Simulation summary

| crystal | case | method | average I-Cu bond length to the surface before the kick [angstrom] | pre-kick Bader charge of the kicked I [e] | mean partial charge from Bader analysis on the copper attached to it before momentum transfer [e] |
|---|---|---|---|---|---|
| pristine Cu(111) after an uptake of 1.5 I atoms nm⁻² | recoil ejection of I from the surface, outermost I atom with 3 I-Cu bonds to the surface, recoil along the outward surface normal, 0.66 nm² cell, 0 K | r2SCAN | 2.67 | -0.30 | 0.06 |